First-principles data

The complex formed by a B substitutional on Al and H at an interstitial site in wurtzite aluminum nitride (P6₃mc) (charge -1, Cs symmetry, local vibrational mode: the 3rd highest of 5, a bend or wag of H across its bond to B) was studied in HSE06 at r2SCAN's lattice, where its wave number within the harmonic approximation equals 1470 cm⁻¹.
Within DD-PBE0, a-InGaZnO₄ containing one V_O (mean over samples) (remark: a learned potential made the glass; not checked against measurements) is found to have an E_m (long-range, from the deepest site), q = +2 of 1.45 eV.
Within transition-state theory on optB88-vdW//r2SCAN+rVV10, the reaction [C4H9S]* + CoCp(CO)2 → [C4H9S]Co(C5H5)(CO)* + CO (CoCp(CO)2 = dicarbonyl(cyclopentadienyl)cobalt) at a full inhibitor layer of butanethiol (bound by BuSH → C4H9S* + ½ H2; 5.7 per nm²), less one molecule per cell, on clean Ru(0001) (1.57 nm² cell, gas at 10 Pa) (remark: not checked against measurements; a spectator ligand has slipped on or left its metal; from a constrained structure, not a true saddle; other bonds change too; the top may be a constrained point on the way into the layer; with estimated vibrations) is found to have a log10 of the site-normalized net reaction rate in s⁻¹ at 150 °C, with competing channels neglected of -10.0, a log10 of the site-normalized net reaction rate in s⁻¹ at 250 °C, with competing channels neglected of -8.3 and a log10 of the site-normalized net reaction rate in s⁻¹ at 350 °C, with competing channels neglected of -7.2.
Within r2SCAN+rVV10, lutetium-doped AlN, rocksalt phase, doping level 50% of cation sites (stress-free, one quasi-random Al24Lu24N48 cell) (remark: this method missed its lab check) is found to have a total energy relative to the wurtzite structure of 149.2 meV per formula unit.
A Ni substitutional on Ga in β-gallium(III) oxide (C2/m) (on the Ga site with 6 O neighbours at a mean 2.00 Å, net spin 1 μB at charge 0 and 2 μB at charge -1) was studied in HISS (remark: this method missed its lab check), where its E(-1/0) - E_VBM equals 2.04 eV and its E_CBM - E(-1/0) equals 3.35 eV.
Within rev-vdW-DF2, Al(CH₃CH(CH₂)CH₃)Br₂ fragment on the aluminum/Sc-terminated Al₃Sc(111) surface (remark: this method missed its lab check) is found to have an adsorption energy E_ads (negative = bound) of -2.12 eV and a formation energy relative to Al(s), HBr(g), CH₄(g) and H₂(g) of -1.72 eV.
The etch step (*N)2(*NH)SiF + HF(g) → (*N)2SiF2···*NH2 (HF adding across the Si-N back bond (to *NH); biaxially strained by +4%) on β-phase Si₃N₄ (0001) surface functionalized with NH₂ at 6.0 groups/nm² and NH at 6.0 groups/nm² (1.62 nm² cell) was studied in HSE06-D3(BJ)//r2SCAN+rVV10 (remark: not checked against measurements), where its reactant adsorption energy (negative if bound) equals -0.66 eV, its reaction energy from separated reactants to product equals 0.19 eV and its ΔE_rxn (separated reactants → product, best site found) equals 0.07 eV.
Within r2SCAN meta-GGA, H at an interstitial site in baddeleyite-type hafnia (charge -1) (remark: such values missed their lab check) is found to have an O 1s BE shift vs. defect-free bulk in the initial-state approximation (single atom 2.7 Å from the defect centre, higher-valued of 2 environments at this distance) of -0.12 eV, a defect-induced change in the 1s binding energy of one oxygen atom 2.8 Å from the center of the defect (initial-state model, relative to the perfect crystal) of -0.16 eV, a defect-induced change in the 1s binding energy of one oxygen atom 3.6 Å from the center of the defect (initial-state model, relative to the perfect crystal) of -0.28 eV, a defect-induced change in the 1s binding energy of one oxygen atom 3.9 Å from the center of the defect (initial-state model, relative to the perfect crystal) of -0.32 eV and a defect-induced change in the 1s binding energy of one oxygen atom 4.0 Å from the center of the defect (initial-state model, relative to the perfect crystal) of -0.31 eV.